First-principles data

1. amorphous SiO2 with 4.1 OH per nm², reaction O-H* + HfI4 → O-HfI3* + HI at a full inhibitor layer of acetic acid (bound by AcOH + OH* → C2H3O2* + H2O; 3.4 per nm²), less one molecule per cell,, 1.45 nm² cell, gas at 10 Pa: transition-state theory on HSE06-D3(BJ)//r2SCAN+rVV10 (remark: not checked against measurements; an unconfirmed saddle; one patch of a glass that a learned potential made; the separated products may be too high; the slab has a lower form; with estimated vibrations) log10 of the net rate per site in s⁻¹ at 150 °C, ignoring competing reactions 4.0, log10 of the net rate per site in s⁻¹ at 250 °C, ignoring competing reactions 3.9, log10 of the net rate per site in s⁻¹ at 350 °C, ignoring competing reactions 3.9